Simulation summary

- magnesia (Fm3̄m), boron–boron complex (B_Mg–B_Mg), charge +2, atom: Mg with 6 O at 2.00 to 2.19 Å and 1 B at 2.41 Å, 2.4 Å from the defect: HSE06 ΔSCF on r2SCAN geometries (remark: such values missed their lab check, which had only other elements; the frozen core may make Mg's shifts 10 to 20% too large) Mg 2p core-level shift relative to the perfect crystal 0.93 eV
- bixbyite indium(III) oxide, magnesium–magnesium complex (Mg_In–Mg_In), charge 0, on the In site with 6 O at 2.13 to 2.23 Å, atom: Mg with 5 O at 1.98 to 2.15 Å, part of the defect: HSE06 ΔSCF on r2SCAN geometries (remark: such values missed their lab check, which had only other elements; the frozen core may make Mg's shifts 10 to 20% too large) Mg 2p core-level binding energy shift relative to substitutional Mg on the In site in charge state -1 0.32 eV
- Cu2O (Pn-3m), Mg on Cu's site next to Mg on Cu's site, charge +2, atom: Mg with 4 O at 2.00 to 2.03 Å, part of the defect: PBEsol ΔSCF on r2SCAN geometries (remark: such values missed their lab check, which had only other elements; the frozen core may make Mg's shifts 10 to 20% too large; less sure, as charge may have moved towards the hole) Mg 2p core-level binding energy shift relative to substitutional Mg on the Cu site in charge state +1 0.71 eV
- monoclinic hafnia, magnesium–sulfur complex (Mg_Hf–S_O), charge 0, on the O site with 3 Hf at 2.04 to 2.14 Å, atom: Mg with 6 O at 1.96 to 2.39 Å and 1 S at 2.66 Å, part of the defect: r2SCAN ΔSCF (remark: such values missed their lab check, which had only other elements; the frozen core may make Mg's shifts 10 to 20% too large) Mg 2p core-level binding energy shift relative to substitutional Mg on the Hf site in charge state -2 0.78 eV, Mg 2p initial-state CLS vs. Mg_Hf (q = -2) 0.83 eV, final-state contribution to the Mg 2p core-level shift relative to Mg on the Hf site in charge state -2 -0.05 eV
- m-zirconium dioxide, magnesium–titanium complex (Mg_Zr–Ti_Zr), charge 0, atom: Mg with 7 O at 2.02 to 2.38 Å, part of the defect: r2SCAN ΔSCF (remark: such values missed their lab check, which had only other elements; the frozen core may make Mg's shifts 10 to 20% too large) Mg 2p core-level binding energy shift relative to substitutional Mg on the Zr site in charge state -2 0.65 eV, Mg 2p initial-state CLS vs. Mg_Zr (q = -2) 0.64 eV, final-state contribution to the Mg 2p core-level shift relative to Mg on the Zr site in charge state -2 0.01 eV
- C (Fd-3m), B on C's site next to Mg on C's site, charge -1, atom: Mg with 12 C at 1.86 to 2.58 Å and 1 B at 1.90 Å, part of the defect: r2SCAN ΔSCF (remark: such values missed their lab check, which had only other elements; one k-point can split like atoms by about 0.3 eV; the frozen core may make Mg's shifts 10 to 20% too large) Mg 2p core-level binding energy shift relative to substitutional Mg on the C site in charge state -2 2.50 eV, Mg 2p initial-state CLS vs. Mg_C (q = -2) 2.40 eV, final-state contribution to the Mg 2p core-level shift relative to Mg on the C site in charge state -2 0.10 eV